{"formula": "KTlHg2Sb2", "sg": "P-3m1, no. 164", "xc": "vdW-DF2", "formation energy from the elements [eV per atom]": -0.11}
{"formula": "Cd2Sn3O8", "sg": "C2/m, no. 12", "xc": "r2SCAN", "formation energy from the elements [eV per atom]": -1.68}
{"formula": "C18H19Br2FeN6O3S2", "sg": "Cc, no. 9", "xc": "r²SCAN+rVV10", "remark": "doubtful: the run may have ended in a false, metastable or unconverged electronic or spin state", "formation energy from the elements [eV per atom]": -0.19}
{"formula": "SrLaAlO4", "sg": "I4mm, no. 107", "xc": "PBEsol", "formation energy from the elements [eV per atom]": -3.25}
{"formula": "Ca2YTe3", "sg": "P-3m1, no. 164", "xc": "r2SCAN", "formation energy from the elements [eV per atom]": -1.79}
{"formula": "PdCdCu3", "sg": "C2/c, no. 15", "xc": "PBEsol", "formation energy from the elements [eV per atom]": -0.07}
{"formula": "Ti4AlGeC2", "sg": "P-6m2, no. 187", "xc": "r2SCAN", "formation energy from the elements [eV per atom]": -0.87}
{"formula": "Ca2PdGa3", "sg": "Fmmm", "xc": "r2SCAN", "formation energy from the elements [eV per atom]": -0.64}
{"formula": "AgCu2Sn4", "sg": "C2/m, no. 12", "xc": "vdW-DF-cx", "remark": "doubtful: it includes the strain energy of another functional's geometry", "formation energy from the elements [eV per atom]": 0.03}
{"formula": "SrC2", "sg": "C2/m, no. 12", "xc": "PBEsol", "formation energy from the elements [eV per atom]": 0.08, "experiment": "SrC2 (tetragonal, I4/mmm): formation enthalpy -0.29 eV/atom"}
{"formula": "As2SeSBr2", "sg": "Pm, no. 6", "xc": "RPA@r²SCAN", "formation energy from the elements [eV per atom]": -0.33}
{"formula": "BaCa2NP", "sg": "P4/mmm", "xc": "PET-OMAD-S (machine-learned potential)", "formation energy from the elements [eV per atom]": -0.88}
{"formula": "CaMg2Ir", "sg": "Cmcm, no. 63", "xc": "HSE06", "remark": "doubtful: it includes the strain energy of another functional's geometry", "formation energy from the elements [eV per atom]": -0.37}
{"formula": "BaPbAl4Se4Te4", "sg": "C222, no. 21", "xc": "r2SCAN", "formation energy from the elements [eV per atom]": -1.00}
{"formula": "NaCuHgSiS4", "sg": "I-4, no. 82", "xc": "PET-OMat-S+D3(BJ) (machine-learned potential)", "formation energy from the elements [eV per atom]": -0.64}
{"formula": "In3As2Sb", "sg": "P-3m1, no. 164", "xc": "AM05", "remark": "doubtful: it includes the strain energy of another functional's geometry", "formation energy from the elements [eV per atom]": -0.05}